Calculations on ordered Mg0.5Zn0.5Cl2 [No. 10] with PBE+D3(BJ) (remark: without LO-TO splitting) yield a highest zone-center phonon of 332 cm-1.